{"formula": "Na2ZrCl6", "sg": "R-3", "case": "sheet, 4 layers", "xc": "MS-PBEl", "remark": "doubtful", "me* [m_0]": 2.85}
{"formula": "Y2Pt", "sg": "Pnma", "xc": "r2SCAN", "lattice parameter a [Å]": 7.151, "unit-cell parameter b [Å]": 4.792, "lattice parameter c [Å]": 8.816}